DFT results

| Formula | Symmetry | System | Theory | Result | lab value |
|---|---|---|---|---|---|
| ZrMoN$_2$ | P-6m2, no. 187 | - | PBE | atomic volume 11.0 Å^3/atom | - |
| Y$_2$Sc$_3$AlN$_6$ | C2/m, no. 12 | - | PBE | E$_f$ -1.58 eV/atom | - |
| Cu$_2$ZnZrS$_4$ | I-42m, no. 121 | - | PBEsol | calculated bandgap 1.05 eV | - |
| Na2Cu2TeO6 | C2/m | - | PBEsol | maximum local spin moment 0.543 μ_B | - |
| Co$_2$NiSi$_6$ | P-3m1, no. 164 | As$_\text{Si}$ center (next to 1 Co and 3 Ni), x_As = 4.17% | r2SCAN | a-axis length 3.774 Å; c-axis lattice parameter 9.274 Å; average distance from the impurity site to the 4 nearest atoms 2.329 Å; change in average atomic volume 0.838 % | - |
| L21 Ni$_2$MnIn | - | (1 1 0) slab, thickness t = 8.4 Å | RPBE | work function 4.13 eV | - |
| PtNiSi | F-43m, no. 216 | (1 1 0) slab, thickness t = 5.9 Å | PBE | ⟨d$_{NN}$⟩ 2.361 Å; slab thickness between the outermost nuclei 3.934 Å; shortest interatomic distance 2.339 Å | - |
| InScAlN3 | Cm | - | PBE | hole conductivity effective mass (directional harmonic mean) 0.665 m0 | - |
| Al2PAs | R3m | under +1.2% of biaxial strain in the (0001) plane ({111} on the underlying cubic axes) | HSE06 | calculated maximum bandgap in the neighbourhood of the Fermi energy 2.129 eV; calculated gap between the highest occupied and lowest unoccupied levels 2.129 eV | - |
| Si3N4 | - | (0001) film, about 7 Å thick, with Sb for the outermost N | HSE06@PBE | calculated direct band gap 2.402 eV | - |
| Lu$_2$Fe$_3$NiB$_4$C$_2$ | C222, no. 21 | - | LDA | E$_f$ -0.45 eV/atom | - |
| AsN | Cmc2$_1$, no. 36 | two-dimensional (2D) nanosheet, 2 monolayers | LDA | calculated bandgap 1.43 eV | - |
| rock-salt LiCl | - | (1 1 0) slab, thickness t = 3.6 Å | HSE06@PBE | calculated direct band gap 6.461 eV | bulk LiCl (Fm-3m): band gap = 9.33 eV |
| CaHfO2F2 | R3m | (11-20) surface, 7.3 Å film | LDA | EA 1.62 eV | - |
| WMoN$_2$ | P-6m2, no. 187 | - | PET-OMAD-S (machine-learned potential) | atomic volume 10.0 Å^3/atom | - |
| WIrO$_4$ | Cmmm, no. 65 | - | PBEsol | N(E) within ~0.2 eV of E$_F$ 0.270 states/eV per atom | - |